Simulation summary

Within DFT (r2SCAN), Eu(OCN)2 (Fdd2, #43) is found to have a max. atomic moment of 6.80 μ_B, a saturation magnetization of 0.82 T and an energy gain of the FM state over the most stable alternative spin configuration of 1 meV per magnetic atom.
LiCrTcO4 (Pc) was studied in r2SCAN+U, where its heat of formation equals -2.10 eV/atom.